Simulation summary

According to LDA, a neutral Mn vacancy in MnAu5Zn2 (space group Pbam) (32-atom cell) has a density of states within about 0.4 eV of the Fermi level of 0.381 states/eV per atom, a spin polarisation near the Fermi level of -17.57 %, a net spin moment of the cell of 11.76 μB and a largest spin moment on one atom of 3.894 μB.
According to HSEsol, a neutral aluminum vacancy (Vac_Al) in rhombohedral Zr2V3Al (space group #166) (supercell size: 24 atoms) has a density of states within about 0.4 eV of the Fermi level of 1.177 states/eV per atom.
According to r²SCAN, TaMoSe4 (space group Pmma) has a density of states within about 0.4 eV of the Fermi level of 0.513 states/eV per atom.
At the r²SCAN level, Cd substituting for Sc in Sc3TiN4 (space group Pm-3m) (8.33% Cd) shows a density of states within about 0.4 eV of the Fermi level of 0.170 states/eV per atom.
At the AM05 level, MnAgIn2Se4 (space group I-42m) shows a density of states within about 0.4 eV of the Fermi level of 0.315 states/eV per atom, a spin polarisation near the Fermi level of -54.04 % and a largest spin moment on one atom of 3.899 μB.
According to vdW-DF2, a neutral Sn-on-Hf antisite in HfSnS2Te2 (space group P-3m1) (24-atom cell) has a density of states within about 0.4 eV of the Fermi level of 0.364 states/eV per atom.
According to HSE06, AlB2-type YB2 has a density of states within about 0.4 eV of the Fermi level of 0.234 states/eV per atom.
At the HSE06 level, Ca substituting for La in La2RuNi3 (space group R-3m) (1 in 8) shows a density of states within about 0.4 eV of the Fermi level of 0.527 states/eV per atom.
According to BLYP+U+SOC, EuZn2Si2 (space group Fmmm) has a density of states within about 0.4 eV of the Fermi level of 0.249 states/eV per atom, a largest spin moment on one atom of 6.689 μB and a largest orbital moment on one atom, in size of 0.039 μB.
At the optPBE-vdW level, strontium substituting for tantalum (Sr_Ta) (site 1 of 2) in 6R-TaSe2 (1 of 8 replaced) shows a density of states within about 0.4 eV of the Fermi level of 0.495 states/eV per atom.
At the HSE06 level, FeRh4ZnPb2 (space group P4/mmm) shows a density of states within about 0.4 eV of the Fermi level of 0.309 states/eV per atom, a spin polarisation near the Fermi level of -32.82 % and a largest spin moment on one atom of 3.663 μB.
At the r²SCAN level, Ti2Ta2CoAl7 (space group Imm2) shows a density of states within about 0.4 eV of the Fermi level of 0.491 states/eV per atom, a spin polarisation near the Fermi level of -9.91 % and a largest spin moment on one atom of 1.515 μB.